At the PBE level, a neutral In vacancy (next to 6 Au, 1 Hf, 2 In and 3 Zr) in HfZr3Au6In6 (Fmm2) (32-atom cell) shows an electronic density of states near the Fermi level (within about 0.4 eV) of 0.688 states/eV per atom.
According to PBE0@PBE, a neutral oxygen vacancy defect (Vac_O) (next to 1 Ga and 3 In) in In₂GaAlO₆ (indium gallium aluminum oxide) (P6̄m2, hexagonal) (periodic cell with 30 atoms) (remark: doubtful) has a calculated widest DOS gap near the Fermi level EF of 1.519 eV.